Calculated properties

Mg3Mn2ZnP4 (P3m1) by r²SCAN+rVV10 -> V/N 17.7 A^3/atom
cubic Rb2ReBr6 (No. 225) by r²SCAN+rVV10 -> maximum magnetic moment on an individual atom 1.97 μ_B, magnetisation μ0M 0.00 T, E(lowest non-FM order) − E(FM) -17 meV per magnetic atom
orthorhombic NaFeSe2 (No. 43) by r²SCAN+rVV10 -> maximum magnetic moment on an individual atom 3.47 μ_B, magnetisation μ0M 0.00 T, E(lowest non-FM order) − E(FM) -431.3 meV per magnetic atom
rhombohedral Mg4Ni6SiP (No. 166) by r²SCAN -> net magnetic moment μ 0.00 μB per atom